B2GP-PLYP-D3(BJ)//ωB97X-D3(BJ) predicts that O atom loss from gaseous RuOCl4 to form RuCl4 (remark: not checked against measurements; a ground state's spin is unsure) has a bond cleavage energy at 0 K of 3.85 eV.
CCSD(T)//ωB97X-D3(BJ) predicts that O atom loss from gaseous VO(NH2)3 to form V(NH2)3 (remark: not checked against measurements; some of this molecule's thresholds have a large triples correction) has a bond cleavage energy at 0 K of 6.72 eV.
B2GP-PLYP-D3(BJ)//ωB97X-D3(BJ) predicts that F atom loss from gaseous OsOF4 to form OsOF3 (remark: not checked against measurements) has a bond cleavage energy at 0 K of 3.74 eV.
ωB97M-V//ωB97X-D3(BJ) predicts that the gas-phase dissociation Co(SiCl3)(CO)3 → Co(CO)3 + SiCl3 (remark: not checked against measurements; the double hybrid and the other functionals disagree) has a bond cleavage energy at 0 K of 2.22 eV.
PBE0-D3(BJ)//ωB97X-D3(BJ) predicts that the gas-phase dissociation TiF4(py) → TiF4 + pyridine (py: pyridine) (remark: not checked against measurements) has a bond cleavage energy at 0 K of 0.82 eV.
PBE0-D3(BJ)//ωB97X-D3(BJ) gives the gas-phase dissociation Nb(NtBu)(NEt2)2 → Nb(NEt2)2 + NtBu (remark: not checked against measurements) a bond cleavage energy at 0 K of 5.14 eV.
B2GP-PLYP-D3(BJ)//ωB97X-D3(BJ) gives the gas-phase dissociation ZnEtI → ZnEt + I (remark: not checked against measurements) a bond cleavage energy at 0 K of 3.41 eV.
PBE0-D3(BJ)//ωB97X-D3(BJ) gives the gas-phase dissociation GeCl2(OEt) → GeCl2 + OEt (remark: not checked against measurements; a structure keeps a stray imaginary mode) a bond cleavage energy at 0 K of 1.62 eV.
ωB97M-V//ωB97X-D3(BJ) predicts that the gas-phase dissociation Ru(MeCp)(dmpd) → Ru(MeCp) + dmpd (dmpd: 2,4-dimethylpentadienyl) (remark: not checked against measurements) has a bond cleavage energy at 0 K of 5.13 eV.
CCSD(T)//ωB97X-D3(BJ) predicts that the gas-phase dissociation SiBr(OMe) → Si(OMe) + Br (remark: not checked against measurements) has a bond cleavage energy at 0 K of 3.90 eV.
PBE0-D3(BJ)//ωB97X-D3(BJ) gives O atom loss from gaseous Hf(O)H2 to form HfH2 (remark: not checked against measurements) a bond cleavage energy at 0 K of 7.78 eV.
PBE0-D3(BJ)//ωB97X-D3(BJ) gives the gas-phase dissociation n-C3F7I → CF3CFCF2I + F (parent molecule: heptafluoro-1-iodopropane) (remark: not checked against measurements) a bond cleavage energy at 0 K of 4.69 eV.
ωB97M-V//ωB97X-D3(BJ) predicts that the dissociation of gaseous MoO2Cl2(OH2) into MoO2Cl2 and H2O (remark: not checked against measurements) has a bond cleavage energy at 0 K of 0.35 eV.
PBE0-D3(BJ)//ωB97X-D3(BJ) gives Cl atom loss from gaseous ScCl3(C2H4) to form ScCl2(C2H4) (remark: not checked against measurements) a bond cleavage energy at 0 K of 4.37 eV.
r2SCAN-D4//ωB97X-D3(BJ) gives the gas-phase dissociation AlMe(OSiH3) → AlMe + SiH3O (remark: not checked against measurements) a bond cleavage energy at 0 K of 4.39 eV.
B2GP-PLYP-D3(BJ)//ωB97X-D3(BJ) predicts that the dissociation of gaseous Ni(CO)2(N2) into Ni(CO)(N2) and CO (remark: not checked against measurements) has a bond cleavage energy at 0 K of 1.70 eV.
r2SCAN-D4//ωB97X-D3(BJ) gives the gas-phase dissociation ZrF3(NMe2) → ZrF3 + NMe2 (remark: not checked against measurements) a bond cleavage energy at 0 K of 3.68 eV.
ωB97M-V//ωB97X-D3(BJ) gives the gas-phase dissociation HfF(NMe2)2 → HfF(NMe2) + NMe2 (remark: not checked against measurements) a bond cleavage energy at 0 K of 3.72 eV.
ωB97M-V//ωB97X-D3(BJ) gives Cl atom loss from gaseous SiFClBrI to form SiFBrI (remark: not checked against measurements) a bond cleavage energy at 0 K of 4.67 eV.
B2GP-PLYP-D3(BJ)//ωB97X-D3(BJ) gives the reaction Ga(SH)(g) → Ga(g) + SH(g) (remark: not checked against measurements) a bond cleavage energy at 0 K of 3.56 eV.
ωB97M-V//ωB97X-D3(BJ) predicts that the gas-phase dissociation RhCp(C2H4) → Rh(C2H4) + Cp (remark: not checked against measurements) has a bond cleavage energy at 0 K of 3.12 eV.
ωB97M-V//ωB97X-D3(BJ) predicts that the gas-phase dissociation AlMe2(iPr) → AlMe(iPr) + CH3 (remark: not checked against measurements) has a bond cleavage energy at 0 K of 3.62 eV.
CCSD(T)//ωB97X-D3(BJ) predicts that the gas-phase dissociation AlH2(NEtMe) → AlH2 + NEtMe (remark: not checked against measurements) has a bond cleavage energy at 0 K of 4.10 eV.
B2GP-PLYP-D3(BJ)//ωB97X-D3(BJ) gives the gas-phase dissociation SnCl2(NMe3) → SnCl(NMe3) + Cl (remark: not checked against measurements) a bond cleavage energy at 0 K of 4.15 eV.
B2GP-PLYP-D3(BJ)//ωB97X-D3(BJ) gives Br atom loss from gaseous SeBr3 to form SeBr2 (remark: not checked against measurements) a bond cleavage energy at 0 K of 0.71 eV.
r2SCAN-D4//ωB97X-D3(BJ) predicts that the gas-phase dissociation WO2H → WO2 + H (remark: not checked against measurements) has a bond cleavage energy at 0 K of 3.34 eV.
r2SCAN-D4//ωB97X-D3(BJ) predicts that the gas-phase dissociation HfF4(py) → HfF4 + pyridine (py: pyridine) (remark: not checked against measurements) has a bond cleavage energy at 0 K of 1.11 eV.
PBE0-D3(BJ)//ωB97X-D3(BJ) predicts that the gas-phase dissociation ScCl2(SMe) → ScCl2 + SMe (remark: not checked against measurements) has a bond cleavage energy at 0 K of 3.74 eV.
r2SCAN-D4//ωB97X-D3(BJ) gives the gas-phase dissociation GeCl3(dmae) → GeCl3 + dmae (dmae: 2-dimethylaminoethoxo) (remark: not checked against measurements) a bond cleavage energy at 0 K of 3.32 eV.
CCSD(T)//ωB97X-D3(BJ) gives the gas-phase dissociation tBu → CMe2 + CH3 (parent molecule: tert-butyl radical) (remark: not checked against measurements; a ground state's spin is unsure) a bond cleavage energy at 0 K of 3.99 eV.
ωB97M-V//ωB97X-D3(BJ) gives the gas-phase dissociation P(vinyl) → P + C2H3 (remark: not checked against measurements) a bond cleavage energy at 0 K of 3.76 eV.
CCSD(T)//ωB97X-D3(BJ) gives F atom loss from gaseous SiF3(NH3) to form SiF2(NH3) (remark: not checked against measurements) a bond cleavage energy at 0 K of 4.28 eV.